Simulation summary

Na5PuO6 [C2/m], S substituting for O (site 1 of 2), 1 in 18 by HSE06 (remark: doubtful: it includes the strain energy of another functional's geometry) -> substitutional energy 2.7 eV
Ta2AuAl [Immm], Pt substituting for Au, 1 in 9 by HSE06 (remark: doubtful: it includes the strain energy of another functional's geometry) -> substitutional energy -1.2 eV
layered NbLiO2, Pt(Li) center, 1 in 8 by HSE06 -> substitutional energy 5.9 eV
hexagonal Nb3Ta2CN4 [P-6m2, #187], Mo(Nb) center (site 2 of 2), 1 in 12 by r2SCAN -> substitutional energy 1.2 eV
Ca2IrB [R3m], Ga substituting for B, 1 in 13 by WC (remark: doubtful: it includes the strain energy of another functional's geometry) -> substitutional energy -0.6 eV
tetragonal AlInZr2 [I-4m2, #119], substitutional vanadium on the zirconium site (site 1 of 2), 1 in 18 by PET-OMat-S (machine-learned potential) -> substitutional energy 1.1 eV
tetragonal Pd5Ti3 [P4/mmm, #123], Cd(Pd) center (next to 2 Pd and 8 Ti), 1 in 20 by PBEsol -> substitutional energy 1.1 eV
tetragonal InCuSiSe4 [I-4, #82], Al(Si) center, 1 in 5 by PBEsol -> substitutional energy -0.3 eV